Within RPBE ΔSCF on r2SCAN+rVV10 geometries, a surface N atom (bonded to 5 Ti, and to Si of the adsorbate; level with the adsorbate-free surface's top heavy atom) beside intact adsorbed Si2H6 on clean (100) surface of TiN (surface coverage 0.86 nm⁻²) (remark: its lab check passed, but had no case like this) is found to have a core-level N 1s binding energy (from the Fermi level, calibrated to one measured line) of 397.45 eV and a core-level N 1s binding-energy shift (relative to the substrate's own line) of 0.23 eV.
the gas-phase ion-pair formation e⁻ + AsH2Ph → AsH2⁻ + Ph⁺ + e⁻ was studied in ωB97M-V//ωB97X-D3(BJ) (remark: not checked against measurements), where its thermochemical threshold energy at 0 K equals 10.00 eV.
one Ti atom on free-standing pristine monolayer 1H-MoTe2 (where it lands) was studied in r2SCAN+rVV10 (remark: this method missed its lab check), where its distance from the sheet's mid-plane equals 3.39 Å.
the reaction Ru(cod)* + O* → Ru(cyclo[CCH2CH2CHCHCH2CH2CH])* + OH* on Ru(0001) (cod: 1,5-cyclooctadiene) was studied in r2SCAN+rVV10//rev-vdW-DF2 (remark: the same calculation in rev-vdW-DF2 missed its lab check), where its activation barrier from the separately adsorbed reactants equals 1.29 eV.
the gas-phase dissociation acnac⁺ (rearranged) → CH3C(O)CHC(CH3)NCH2⁺ + H (parent molecule: the neutral radical of the 4-methylamino-3-penten-2-onato ligand) was studied in ωB97M-V//ωB97X-D3(BJ) (remark: not checked against measurements), where its dissociation energy at 0 K equals 3.97 eV.
layered hexagonal (held flat) GaN with Ge on 18.8% of the cation sites and compensating vacancies on 6.25% of the cation sites (stress-free, one quasi-random Ga36Ge9N48 cell) was studied in LDA (remark: not checked against measurements), where its energy relative to the wurtzite phase equals 386.7 meV per formula unit.
Ta on B's site in BN (F-43m) was studied in HSE06, where its highest stable charge equals 2 e and its lowest stable charge equals 0.00 e.
the aqueous cleavage of the Hf-O bond of HfF3-OSi(OH)3 (a cluster model of a silicate of Hf) by HF2⁻ (3 further explicit waters, etchant at 1 mol/L, an alternative to the lowest path found, a path on which the metal first binds the new group) was studied in r2SCAN-D4/SMD//B3LYP-D4 (remark: this method missed its lab check; the metal has fewer neighbors than in many solids, so may react far more easily than its film; the metal may hold too few waters; ωB97M-V's barriers on metals are below measured ones; forms with a further bridge, which can be much lower, were left out), where its Gibbs energy barrier at 25 °C (largest rise from the reactants or any minimum reached first) equals 39.8 kJ/mol.